At the r²SCAN level, In1 Ir1 Y2 (P4/mmm, #123) shows an interband ε2 at 3 eV of 13 and an interband ε2 at 5 eV of 9.5.
At the r²SCAN level, Cu2 Y3 Zn1 (P4/mmm, #123) (remark: metallic, and in good metals electrons carry most of the heat) shows an electron thermal conductivity ke at 300 K (WF law) of 21 W/(m·K), a bulk-to-shear modulus ratio of 1.99, a longitudinal elastic wave velocity (vl) of 4.48 km s⁻¹, a shear sound velocity of 2.46 km s⁻¹, an average speed of sound of 2.74 km s⁻¹, a T_Debye of 294 K and an amorphous limit of the lattice thermal conductivity of 0.68 W/(m·K).
At the r2SCAN+U shifted to the HSE06 gap level, Co2 Mn1 O6 Pa1 (P1, #1) shows a refractive index extrapolated to infinite wavelength of 2.19, a high-frequency dielectric constant of 4.78, an index of refraction n for 589 nm light of 2.28, a long-wavelength birefringence of 0.151, a Δn at 589 nm of 0.188 and an Abbe's number of 15.
According to r²SCAN, Cu1 Ir5 Ti4 (P4/mmm, #123) has an average interband contribution to Im(ε) in the 800–2500 nm range of 29.